We ran rMS-RPBEl on W₂Nb₂SeTe₇ (P3m1) and found that its density of electronic states g(E) within roughly 0.4 eV on either side of the Fermi level is 0.505 states/eV per atom.
We ran DFT (PBEsol) on the Au_Pt defect (9-fold site) in AlPtHf (P6̄2c) (1 out of 12) and found that its density of electronic states g(E) within roughly 0.4 eV on either side of the Fermi level is 0.392 states/eV per atom.
We ran HSE06 hybrid DFT on a vanadium-for-Ta substitution (site 2 of 3) in Al₂Ta₅TiC₄ (P3̄m1) (1 out of 20) and found that its density of electronic states g(E) within roughly 0.4 eV on either side of the Fermi level is 0.205 states/eV per atom.
When BiZnPd₆ (P4/mmm) is calculated with optB88-vdW, the density of electronic states g(E) within roughly 0.4 eV on either side of the Fermi level is 0.670 states/eV per atom.
When Ni₃CaSi₂ (P6/mmm) is calculated with r²SCAN+rVV10, the density of electronic states g(E) within roughly 0.4 eV on either side of the Fermi level is 0.532 states/eV per atom.
We ran vdW-DF on VFe2C (Pna21) (remark: doubtful) and found that its density of electronic states g(E) within roughly 0.4 eV on either side of the Fermi level is 0.899 states/eV per atom, its spin polarisation in the vicinity of the Fermi level is -24.70 % and its maximum atom-resolved spin moment is 1.657 Bohr magnetons.
When the neutral V_Ir defect (site 2 of 2) in Ir₆WTa (P4/mmm) (supercell size: 32 atoms) is calculated with HSE06 hybrid DFT, the density of electronic states g(E) within roughly 0.4 eV on either side of the Fermi level is 0.296 states/eV per atom.
We ran DFT-LDA on the neutral Zr_V defect (next to 8 Si, 2 Ti and 2 V) in V₂Ti₃ZrSi₆ (Pm) (supercell size: 24 atoms) and found that its density of electronic states g(E) within roughly 0.4 eV on either side of the Fermi level is 0.636 states/eV per atom.
When a neutral Sn vacancy in LaAu5Ga2Sn (P4/mmm) (36-atom cell) is calculated with HISS, the density of electronic states g(E) within roughly 0.4 eV on either side of the Fermi level is 0.291 states/eV per atom.
When the Zn_Ag defect in SnAg₂Ba₅ (Fmmm) (1 out of 8) is calculated with HSE12s, the density of electronic states g(E) within roughly 0.4 eV on either side of the Fermi level is 0.844 states/eV per atom.
We ran SCAN+rVV10 on the Ba_Rb defect in OsAcRb₂O₆ (Fm3̄m) (1 out of 8) and found that its density of electronic states g(E) within roughly 0.4 eV on either side of the Fermi level is 0.549 states/eV per atom.
We ran DFT-LDA on Ti3InN2 (P63/mmc) and found that its density of electronic states g(E) within roughly 0.4 eV on either side of the Fermi level is 0.528 states/eV per atom.
When RuScC₂ (P4/nmm) is calculated with HISS, the density of electronic states g(E) within roughly 0.4 eV on either side of the Fermi level is 0.347 states/eV per atom.
We ran BEEF-vdW on Ni₅PdPtFe (P4/mmm) and found that its density of electronic states g(E) within roughly 0.4 eV on either side of the Fermi level is 1.129 states/eV per atom, its spin polarisation in the vicinity of the Fermi level is -50.80 % and its maximum atom-resolved spin moment is 2.881 Bohr magnetons.
When Al₃Ti₈ (C2/m) is calculated with r2SCAN meta-GGA, the density of electronic states g(E) within roughly 0.4 eV on either side of the Fermi level is 0.986 states/eV per atom.
When the I_Te defect (4-fold site) in Hf₃PTe₃ (P2₁/m) (1 out of 12) is calculated with r2SCAN meta-GGA, the density of electronic states g(E) within roughly 0.4 eV on either side of the Fermi level is 0.353 states/eV per atom.
When a neutral N interstitial in Y4GaN3 (P63/mmc) (48-atom cell) is calculated with DFT-LDA, the density of electronic states g(E) within roughly 0.4 eV on either side of the Fermi level is 0.288 states/eV per atom.
When the neutral V_La defect (site 2 of 3) in La₄Sb₃O₄ (C2) (supercell size: 33 atoms) is calculated with HSE06 hybrid DFT, the density of electronic states g(E) within roughly 0.4 eV on either side of the Fermi level is 0.225 states/eV per atom.
We ran r2SCAN meta-GGA on the W_Si defect in BaSi₂ (P6/mmm) (1 out of 24) and found that its density of electronic states g(E) within roughly 0.4 eV on either side of the Fermi level is 0.450 states/eV per atom.
When SnInLaCa₃Ge₄ (Pm) is calculated with MS2, the density of electronic states g(E) within roughly 0.4 eV on either side of the Fermi level is 0.374 states/eV per atom.
When Ga₁₆Cd₂Ag₁₈Ca₉ (I4mm) (closely spaced impurity pair) is calculated with r²SCAN+SOC, the density of electronic states g(E) within roughly 0.4 eV on either side of the Fermi level is 0.466 states/eV per atom.
When the Hf_Ta defect in Ir₆Ta₂B (Fm3̄m) (1 out of 8) is calculated with HSE06 hybrid DFT, the density of electronic states g(E) within roughly 0.4 eV on either side of the Fermi level is 0.338 states/eV per atom.
When the Si_As defect in ScAsTe (P4/nmm) (1 out of 8) is calculated with r2SCAN meta-GGA, the density of electronic states g(E) within roughly 0.4 eV on either side of the Fermi level is 0.301 states/eV per atom.
We ran HSE06 hybrid DFT on Ga₃In₃Se₈ (R3̄m) and found that its density of electronic states g(E) within roughly 0.4 eV on either side of the Fermi level is 0.242 states/eV per atom.
When Al₃Co₃Si (R3̄m) is calculated with PBEsol+SOC, the density of electronic states g(E) within roughly 0.4 eV on either side of the Fermi level is 0.565 states/eV per atom, the maximum atom-resolved spin moment is 0.281 Bohr magnetons and the max. abs. orbital moment on a single atom is 0.007 Bohr magnetons.
We ran DFT (PBEsol) on the Ga_In defect in AlInSc₂C (P4/mmm) (1 out of 6) and found that its density of electronic states g(E) within roughly 0.4 eV on either side of the Fermi level is 0.280 states/eV per atom.
When B substituting for O in cubic BaFeO3 (Pm-3m) (1 in 24) is calculated with r²SCAN+rVV10, the density of electronic states g(E) within roughly 0.4 eV on either side of the Fermi level is 0.105 states/eV per atom, the spin polarisation in the vicinity of the Fermi level is -26.28 %, the total magnetic moment per cell is 34.99 Bohr magnetons and the maximum atom-resolved spin moment is 3.841 Bohr magnetons.
We ran r2SCAN meta-GGA on the neutral V_O defect (site 2 of 3) in PbTl₂NiO₆ (C2) (supercell size: 30 atoms) and found that its density of electronic states g(E) within roughly 0.4 eV on either side of the Fermi level is 0.224 states/eV per atom, its spin polarisation in the vicinity of the Fermi level is -5.20 %, its total magnetic moment per cell is 2 Bohr magnetons and its maximum atom-resolved spin moment is 1.563 Bohr magnetons.
We ran DFT (PBEsol) on the neutral Auᵢ defect in Zn₄Au₃Ba₂Ge (P4̄m2) (supercell size: 30 atoms) and found that its density of electronic states g(E) within roughly 0.4 eV on either side of the Fermi level is 0.430 states/eV per atom.
When a neutral O interstitial in Co3GaGe2 (P6/mmm) (36-atom cell) is calculated with EV93, the density of electronic states g(E) within roughly 0.4 eV on either side of the Fermi level is 0.748 states/eV per atom and the maximum atom-resolved spin moment is 0.631 Bohr magnetons.
We ran DFT-LDA on Pt₃W (P6₃/mmc) and found that its density of electronic states g(E) within roughly 0.4 eV on either side of the Fermi level is 0.639 states/eV per atom.
When the neutral Rh_Hf defect (next to 9 Hf and 4 Rh) in CuRhHf₄ (P4/mmm) (supercell size: 24 atoms) is calculated with mBEEF, the density of electronic states g(E) within roughly 0.4 eV on either side of the Fermi level is 0.728 states/eV per atom.